DFT results

Task: estimate the harmonic transition-state theory on optB88-vdW//rev-vdW-DF2 result for the reaction Rh(CO)* → Rh* + CO* on Si-terminated MnP-type RhSi(011) (axes b < a < c) (remark: the same calculation in rev-vdW-DF2 missed its lab check on barriers).
Answer: lg(k_fwd/s⁻¹) at 200 °C 0.4, lg(k_fwd/s⁻¹) at 300 °C 2.5, lg(k_fwd/s⁻¹) at 400 °C 4.0 and base-10 logarithm of the per-site reverse rate constant in s⁻¹ at 300 °C and unit coverages 10.2

Q: What does ωB97M-V//ωB97X-D3(BJ) give for gaseous Hf(NMe2)4 (name: tetrakis(dimethylamido)hafnium (TDMAH)) (remark: not checked against measurements; the ion is at best metastable)?
A: The electron affinity (adiabatic) is -0.72 eV and the first VDE of the corresponding monoanion is 0.38 eV.

Task: estimate the HISS result for N_O in low-density a-InGaZnO₄ (4.75 g/cm³) (O site originally coordinated by Ga (1.82 Å) and two In (2.15 and 2.16 Å)) (remark: a learned potential made the glass; not checked against measurements, and a related check on crystals missed; a single hole may be bound too weakly; one site in one model).
Answer: donor ionization energy (+/0) 2.44 eV, (0/−) defect level below the bottom of the conduction band 0.90 eV, (+/0) defect level above the top of the valence band 1.11 eV and acceptor ionization energy (0/−) 2.65 eV

Task: estimate the DFT (LDA) result for wurtzite ZnO with Li on 4.17% of the cation sites and Ga on 4.17% of the cation sites (stress-free, one quasi-random Zn44Li2Ga2O48 cell) (remark: the same calculation in r2SCAN+rVV10 missed its lab check).
Answer: electronic dielectric constant in the basal plane 4.86 and ε∞ (E ∥ c) 4.92

Task: estimate the LAK + Boltzmann transport with a constant mean free path result for zirconium dodecaboride in #225 (r2SCAN lattice parameters and atomic positions) (remark: not checked against measurements).
Answer: Δρ⊥/ρ0 (orbital, averaged over three axes, Bλ = 100 T·nm) 0.26 %, Δρ⊥/ρ0 (orbital, averaged over three axes, Bλ = 1000 T·nm) 12 %, longitudinal orbital MR ratio [ρ(B) − ρ(0)]/ρ(0) at Bℓ = 100 T nm, three-axis mean 0.13 % and longitudinal orbital MR ratio [ρ(B) − ρ(0)]/ρ(0) at Bℓ = 1000 T nm, three-axis mean 5.5 %

Task: estimate the ωB97M-V//r2SCAN+rVV10 result for a full inhibitor layer of butylphosphonic acid (bound by BuPO3H2 → PC4H10O3* + H*) on AlN(0001), with NH2 on three in four of the top Al atoms and NH3 on the rest (1.00 nm² cell, 4.0 molecules per nm²) (remark: r2SCAN+rVV10 missed its lab check on layers' densities and losses; the polar slab has an unscreened field; this layer may not form).
Answer: average reaction energy per molecule -1.56 eV and re-adsorption reaction energy of the least strongly bound molecule -2.03 eV

Q: What does PBE0-D3(BJ)//ωB97X-D3(BJ) give for the gas-phase dissociative ionization e⁻ + SnH2Et → SnHEt + H⁺ + 2 e⁻ (remark: not checked against measurements)?
A: The thermochemical threshold Eth(0 K) is 15.65 eV.

Task: estimate the r2SCAN with HSE06 band edges result for Ru on Nb's site in B-Nb2O5 in C2/c (remark: such peaks were too low in GaN).
Answer: emission peak energy for radiative electron capture in charge state +1 1.91 eV